{"formula": "AlN(0001) with 4.0 × 10¹⁴ HCl/cm² adsorbed on an initial termination of 75% Al–OH and 25% Al–H2O", "case": "removal of one surface atom as NH3(g), 1.00 nm² cell", "xc": "rev-vdW-DF2//r²SCAN+rVV10", "remark": "not checked against measurements; a rebuilt layer, which a real surface needn't reach; an upper bound; the polar slab has an unscreened field; the starting surface has a lower form", "E_rem, lowest value among the sites found, any ligands sourced from the surface [eV]": 2.37}
{"formula": "initially bare hexagonal La2O3(0001) after adsorption of 7.5 HF per nm²", "case": "removal of one surface atom as LaF3(g), 1.20 nm² cell", "xc": "HSE06//r²SCAN+rVV10", "remark": "not checked against measurements; a rebuilt layer, which a real surface needn't reach; an upper bound", "E_rem, lowest value among the sites found, any ligands sourced from the surface [eV]": 7.09}
{"formula": "Cl-covered diamond(100) at 4.0 Cl atoms/nm², starting from the clean (2×1) symmetric-dimer surface", "case": "removal of one surface atom as CCl4(g), 1.01 nm² cell", "xc": "HSE06//r²SCAN+rVV10", "remark": "not checked against measurements; an upper bound; r2SCAN+rVV10's magnetism here may be an artefact", "E_rem, lowest value among the sites found, any ligands sourced from the surface [eV]": 9.93}
{"formula": "clean p(2×2)-reconstructed Si(100) surface with asymmetric (buckled) dimers after uptake of 6.8 I atoms/nm²", "case": "removal of one surface atom as SiI(g), 1.18 nm² cell", "xc": "r²SCAN+rVV10", "remark": "not checked against measurements; an upper bound", "E_rem, lowest value among the sites found, any ligands sourced from the surface [eV]": 5.55}
{"formula": "initially bare 4H-SiC(11-20), after adsorbing 3.7 HBr per nm²", "case": "removal of one surface atom as SiBr(g), 1.07 nm² cell", "xc": "RPBE//r²SCAN+rVV10", "remark": "not checked against measurements; an upper bound", "E_rem, lowest value among the sites found, any ligands sourced from the surface [eV]": 6.01}
{"formula": "niobium (110) surface, bare before adsorption, with 19.6 × 10¹⁴ F atoms/cm² adsorbed", "case": "removal of one surface atom as NbF5(g), 0.92 nm² cell", "xc": "rev-vdW-DF2//r²SCAN+rVV10", "remark": "not checked against measurements; a rebuilt layer, which a real surface needn't reach; an upper bound", "E_rem, lowest value among the sites found, any ligands sourced from the surface [eV]": 0.52}
{"formula": "palladium (111) surface, bare before adsorption, with 11.4 × 10¹⁴ Br atoms/cm² adsorbed", "case": "removal of one surface atom as PdBr2(g), 0.79 nm² cell", "xc": "r²SCAN+rVV10", "remark": "not checked against measurements; a rebuilt layer, which a real surface needn't reach; an upper bound; its electronic state is in doubt; r2SCAN+rVV10's magnetism here may be an artefact", "E_rem, lowest value among the sites found, any ligands sourced from the surface [eV]": 2.86}
{"formula": "H/InP(110) with 10.9 H atoms nm⁻² adsorbed on the originally clean surface", "case": "removal of one surface atom as InH3(g), 1.47 nm² cell", "xc": "rev-vdW-DF2//r²SCAN+rVV10", "remark": "not checked against measurements; a rebuilt layer, which a real surface needn't reach; an upper bound", "E_rem, lowest value among the sites found, any ligands sourced from the surface [eV]": 2.41}
{"formula": "GaN(0001) with 3.8 × 10¹⁴ HF/cm² adsorbed on an initial termination of 75% Ga–OH and 25% Ga–H2O", "case": "removal of one surface atom as NH3(g), 1.05 nm² cell", "xc": "HSE06//r²SCAN+rVV10", "remark": "not checked against measurements; a rebuilt layer, which a real surface needn't reach; an upper bound; the polar slab has an unscreened field; the starting surface has a lower form", "E_rem, lowest value among the sites found, any ligands sourced from the surface [eV]": 1.38}
{"formula": "rhodium (111) surface, bare before adsorption, with 8.0 × 10¹⁴ S atoms/cm² adsorbed", "case": "removal of one surface atom as Rh(g), 0.75 nm² cell", "xc": "r²SCAN+rVV10", "remark": "not checked against measurements; an upper bound; r2SCAN+rVV10's magnetism here may be an artefact", "E_rem, lowest value among the sites found, any ligands sourced from the surface [eV]": 6.81}
{"formula": "hydroxylated α-Al2O3(1-102), with 4.1 terminal OH and 4.1 bridging OH per nm², after adsorbing 4.9 HF per nm²", "case": "removal of one surface atom as AlF3(g), 1.22 nm² cell", "xc": "r²SCAN+rVV10", "remark": "not checked against measurements; an upper bound; the starting surface has a lower form", "E_rem, lowest value among the sites found, any ligands sourced from the surface [eV]": 5.23}
{"formula": "bare ZrN(100)", "case": "removal of one surface atom as Zr(g), 0.84 nm² cell", "xc": "rev-vdW-DF2//r²SCAN+rVV10", "remark": "not checked against measurements; an upper bound", "E_rem, lowest value among the sites found, any ligands sourced from the surface [eV]": 9.48}
{"formula": "rearranged form of bare β-Si3N4(0001), after adsorbing 12.0 H per nm²", "case": "removal of one surface atom as NH3(g), 1.50 nm² cell", "xc": "RPBE//r²SCAN+rVV10", "remark": "not checked against measurements; a rebuilt layer, which a real surface needn't reach; an upper bound", "E_rem, lowest value among the sites found, any ligands sourced from the surface [eV]": 4.15}
{"formula": "Cl-passivated Ge(100)-(2×1), one Cl per dimer atom, with 6.3 O per nm² adsorbed", "case": "removal of one surface atom as GeCl(g), 1.28 nm² cell", "xc": "RPBE//r²SCAN+rVV10", "remark": "not checked against measurements; a rebuilt layer, which a real surface needn't reach; an upper bound", "E_rem, lowest value among the sites found, any ligands sourced from the surface [eV]": 2.34}
{"formula": "initially bare Au(111), after adsorbing 20.6 O per nm²", "case": "removal of one surface atom as Au(g), 0.87 nm² cell", "xc": "rev-vdW-DF2//r²SCAN+rVV10", "remark": "not checked against measurements; a rebuilt layer, which a real surface needn't reach; an upper bound; its electronic state is in doubt", "E_rem, lowest value among the sites found, any ligands sourced from the surface [eV]": 4.32}
{"formula": "rearranged form of hydroxylated tetragonal SrTiO3(001), SrO-ended, with OH that bridge two Sr and lattice OH, after replacing 5.0 OH per nm² by F", "case": "removal of one surface atom as SrF2(g), 1.21 nm² cell", "xc": "RPBE//r²SCAN+rVV10", "remark": "not checked against measurements; an upper bound", "E_rem, lowest value among the sites found, any ligands sourced from the surface [eV]": 2.67}